Simulation summary

Compound & System & Theory & Remark & Adsorption energy difference from the bare surface (positive if weaker) [eV] \\
\hline
CH$_{2}$(ads) on Rh(111) with an initial acetylacetonate coverage of 1.9 per nm² & 1.57 nm² cell, acac: acetylacetonate & optB88-vdW//rev-vdW-DF2 & the same calculation in rev-vdW-DF2 missed its lab check on clean surfaces; the clean surface's cell may differ in width & 0.11 \\
OOH adsorbed on Ru(0001) precovered with 5.9 Cl per nm² & 1.02 nm² cell & optB88-vdW//rev-vdW-DF2 & the same calculation in rev-vdW-DF2 missed its lab check on clean surfaces; an adsorbed state may be short-lived; a bond is so stretched that an adsorbate may be little more than its pieces; includes a transfer of charge that depends on the cell, and is probably overstated & 0.47 \\